Within optB88-vdW//rev-vdW-DF2, the reaction Pt(CH3)3(Cp)* → Pt(CH3)3* + (Cp)* on Si-terminated PtSi(011) (axes b < a < c) precovered with 3.8 N(CH3)2 per nm² (supercell area of 1.58 nm²) (remark: the same calculation in rev-vdW-DF2 missed its lab check on clean surfaces' barriers; the clean surface's value is doubtful; DFT didn't follow the whole path; it binds differently on the clean surface) is found to have a transition-state energy relative to that on the clean surface, both referenced to the gas phase of 0.74 eV.
the reaction HI* → H* + I* on Ru(0001) precovered with 1.3 cod per nm² (1.59 nm² cell, cod: 1,5-cyclooctadiene) was studied in optB88-vdW//rev-vdW-DF2 (remark: the same calculation in rev-vdW-DF2 missed its lab check on clean surfaces' barriers; the clean surface's value is doubtful; the saddle is mainly another motion than the bond's breaking; the clean surface's cell may differ in width), where its transition-state energy relative to that on the clean surface, both referenced to the gas phase equals 0.26 eV.
the reaction HCOOH* → COOH* + H* on Rh(211) precovered with 1.7 hfac per nm² (1.78 nm² cell, hfac: hexafluoroacetylacetonate) was studied in optB88-vdW//rev-vdW-DF2 (remark: the same calculation in rev-vdW-DF2 missed its lab check on clean surfaces' barriers; the layer has a lower arrangement that the search missed; the search may have missed a lower arrangement of the layer; the saddle is mainly another motion than the bond's breaking; the clean surface's cell may differ in width), where its transition-state energy relative to that on the clean surface, both referenced to the gas phase equals 0.10 eV.
Within RPBE//rev-vdW-DF2, the reaction H2* → 2 H* on Mo(110) precovered with 2.3 (EtCp) per nm² (1.75 nm² cell) (remark: the saddle has no imaginary mode on a rigid slab; the saddle is mainly another motion than the bond's breaking; the clean surface's cell may differ in width) is found to have a transition-state energy relative to that on the clean surface, both referenced to the gas phase of 0.42 eV.